{"compound": "HfSSe", "space_group": "P3m1", "system": "sheet, 4 layers", "method": "HSE06", "remark": "doubtful", "valence band maximum below the vacuum level [eV]": 6.23}
{"compound": "ordered In0.5Ga0.5Te", "space_group": "P63mc", "system": "2D slab, 3 monolayers", "method": "r2SCAN+rVV10", "remark": "doubtful", "valence band maximum below the vacuum level [eV]": 4.90}